Cu1 Se4 Tl2 V1 (space group Fddd), neutral Cu-site vacancy by r²SCAN+rVV10 -> ΔM_tot per vacancy 0.00 μ_B
K3Cu3W2S7 (space group P21), neutral Cu vacancy by r2SCAN meta-GGA -> ΔM_tot per vacancy 0.00 μ_B
As1 In2 O8 V1 (space group Amm2), neutral O-site vacancy by B3LYP -> ΔM_tot per vacancy 0.00 μ_B
Rb8PbSn3Te12 (space group C2), neutral Te vacancy by HSE06+D3 -> ΔM_tot per vacancy 0.00 μ_B
Ba3 Ga1 N3 (space group C2/m), neutral N-site vacancy by r2SCAN meta-GGA -> ΔM_tot per vacancy 0.00 μ_B
Ag1 Ge3 Te4 (space group Pm), neutral Te-site vacancy by r²SCAN+rVV10 -> ΔM_tot per vacancy 0.00 μ_B
Ca15 Ir8 Na1 O48 Ta8 (space group P1), neutral O-site vacancy by r2SCAN meta-GGA -> ΔM_tot per vacancy 0.98 μ_B
PdThS3 (space group Pnma), neutral S vacancy by r²SCAN+rVV10 -> ΔM_tot per vacancy 0.00 μ_B